When H at an interstitial site paired with a Ga vacancy (H$_\text{i}$–V$_\text{Ga}$) in cubic GaAs (charge 0, spin 1, about Cs symmetry, nucleus: As with 3 Ga at 2.44 to 2.46 Å, with the most spin, mean of 2 alike) is calculated with HSE06 hybrid DFT (remark: the ground state is unsure; the isotropic part lacks core polarization; in a test radical the isotropic part was over 25% off the all-electron value), the ⁷⁵As principal hyperfine coupling constant of smallest magnitude is 80.4 MHz, the intermediate-magnitude principal value of the ⁷⁵As hyperfine tensor is 84.5 MHz and the ⁷⁵As principal hyperfine coupling constant of largest magnitude is 307 MHz.